First-principles data

formula	space group	case	method	remark	result
Cu4 Ni4 Ru1	No. 139	-	DFT-PBEsol	-	net magnetic moment 0.4 μB/atom
La1 Se1 Sn1	No. 129	-	hybrid DFT (HSE06)	-	calculated band gap 0.0 eV
In3Ga2As5	C2	-	DFT (r2SCAN)	-	lattice constant a 13.21 Å; lattice constant b 5.935 Å; lattice constant c 9.347 Å
Be1 Cd1 Se2(100)	No. 33	16.8 Å thin film	SCAN	doubtful: it includes the strain energy of another functional's geometry	surface energy 0.4 J/m2
L21 ScNi<sub>2</sub>Al	-	Cu dopant on a Ni site (Cu<sub>Ni</sub>), 1 in every 16 substituted	hybrid DFT (HSE06)	-	substitution energy 0.5 eV
Sr4Sb2N	I4/mmm	(100) surface, 5.0 Å film	DFT (r2SCAN)	-	work function 3.5 eV
CrPt4Ni3	C2/m	-	r2SCAN+rVV10	-	density of states within about 0.4 eV of the Fermi level 0.964 states/eV per atom; spin polarisation near the Fermi level -27.81 %; largest spin moment on one atom 2.864 μB
Ag2 Ga1 Ge1 Sr1(100)	No. 107	4.5 Å thin film	PBEsol+D3(BJ)	-	work function 3.7 eV
Al1 Hf3 Ru4	No. 166	neutral vacancy on the Ru sublattice (V<sub>Ru</sub>) (8-fold site), 32 atoms per supercell, pure elements as reference	DFT (r2SCAN)	-	formation energy 2.2 eV
NbVC	C2/m	(010) surface, 7.5 Å film	DFT (r2SCAN)	-	work function 3.4 eV
Ba3Pd2Ge4	C2/m	(110) surface, 15.9 Å film	DFT (r2SCAN)	-	mean distance to the nearest neighbour 2.747 Å; distance between the film's outermost nuclei 14.67 Å; shortest distance between two atoms 2.421 Å
nickeline (NiAs)	No. 194	neutral vacancy on the As sublattice (V<sub>As</sub>), 32 atoms/cell	DFT (r2SCAN)	-	mean outward shift of the defect site's first shell of neighbours 0.139 Å; largest shift of a host atom 0.143 Å
ZrAuAl2	-	(001) film, about 13 Å thick (on the ordered crystal's own axes), with In for the outermost Al	TM	-	work function 4.1 eV
Ba1 Mn1 Ni1 P2	No. 119	-	hybrid DFT (HSE06)	-	density of states within about 0.4 eV of the Fermi level 0.307 states/eV per atom
Pd9Au2Ag	P4/mmm	-	DFT-PBEsol	-	elastic constant C33 234.7 GPa; elastic constant C44 82.66 GPa; Poisson's ratio (Hill average) 0.364
C1 Mn2 Zn1(10-10)	No. 194	7.3 Å thin film	DFT-PBEsol	-	net magnetic moment 1.0 μB/atom